Computed values

At the PBE level, SrRh2As2 (I4/mmm) shows a mean atomic volume of 20.2 Å³/atom.